Calculated properties

Crystal & System & Method & Remark & Mean cation Bader charge in cation plane 1 [e] & Mean cation Bader charge in cation plane 2 [e] & Mean cation Bader charge in cation plane 3 [e] & Mean cation Bader charge in cation plane 4 [e] & Mean cation Bader charge in cation plane 5 [e] & Mean cation Bader charge in cation plane 6 [e] \\
\hline
a shorted capacitor of wurtzite Al0.67Sc0.33N (0001) between W(110) electrodes & 10 cation planes thick, ordered alloy with zigzag chains of the rarer cation, bcc W strained to fit the film, abrupt single-domain model, planes counted from the interface that the polarization points away from & r²SCAN+rVV10 & not checked against measurements & 2.18 & 2.22 & 2.23 & 2.22 & 2.23 & 2.23 \\
zero-bias MIM junction of FE ZrO2(111) (Pca2_1) with Ru(0001) on both sides & 6 cation planes thick, hcp Ru strained to fit the film, abrupt single-domain model, polarization counted from cubic fluorite, polarized from bottom to top, with one O vacancy just under cation plane 3 from the bottom (by its place in the cubic fluorite), on a site that is fourfold in the bulk, one per 46 Å², neutral cell, planes counted from the interface that the polarization points away from & r²SCAN+rVV10 & not checked against measurements & 2.57 & 2.64 & 2.45 & 2.68 & 2.68 & 2.51 \\
tetragonal (P4mm) PbZr0.5Ti0.5O3(001) sandwiched between short-circuited Pd(001) electrodes & 17 cation planes thick, ending in PbO, ordered alloy, fcc Pd strained to fit the film, single domain, planes counted from the interface that the polarization points away from & r²SCAN+rVV10 & not checked against measurements; an interface reacted & 1.29 & 2.43 & 1.39 & 2.45 & 1.40 & 2.45 \\
TiN/o-ZrO2/TiN stack in short circuit ((001)-oriented Pca2_1 film, Ti-terminated (111) electrodes) & 8 cation planes thick, rock-salt TiN strained to fit the film, abrupt single-domain model, polarization counted from cubic fluorite, polarized from bottom to top, with one O moved from the film's outermost layer into the electrode at the top interface, one per 80 Å², neutral cell, planes counted from the interface that the polarization points away from & r²SCAN+rVV10 & not checked against measurements; an electrode reconstructed; the defect may be spread over several sites & 2.21 & 2.67 & 2.68 & 2.68 & 2.68 & 2.67 \\
a shorted capacitor of polar (Pca21) Hf0.5Zr0.5O2 (111) between Ir(111) electrodes & 6 cation planes thick, ordered alloy, fcc Ir strained to fit the film, abrupt single-domain model, polarization counted from cubic fluorite, with 1/2 O removed for each outermost cation at its top interface, polarized toward the top interface, planes counted from the interface that the polarization points away from & r²SCAN+rVV10 & not checked against measurements & 2.60 & 2.67 & 2.67 & 2.67 & 2.67 & 2.39 \\
zero-bias MIM junction of FE ZrO2(001) (Pca2_1) with Mo(110) on both sides & 8 cation planes thick, bcc Mo strained to fit the film, abrupt single-domain model, polarization counted from cubic fluorite, with 1/2 H added for each outermost cation at its top interface, polarized away from the top interface, planes counted from the interface that the polarization points away from & r²SCAN+rVV10 & not checked against measurements & 2.50 & 2.68 & 2.68 & 2.68 & 2.68 & 2.68 \\